DFT results

cubic TlHg (space group Pm-3m), r2SCAN structure; r2SCAN with spin–orbit coupling + Boltzmann transport with a constant mean free path (remark: the same calculation in r2SCAN missed its lab check); apparent carrier density from the size of the mean Hall coefficient at 295 K 2.46 ×10²² cm⁻³; Hall mobility at 295 K per nm of mean free path 2.81 cm²/(V s)
intermediate of the gas-phase ligand exchange Ni(CH2CHCH2)Cp + Al(CH3)2Cl → NiCpCl + Al(CH2CHCH2)(CH3)2, singlet, with both the old and the new bonds; PBE0-D3(BJ)//ωB97X-D3(BJ) (remark: not checked against measurements; spin-contaminated); enthalpy at 298 K relative to the separated reactants -40.6 kJ/mol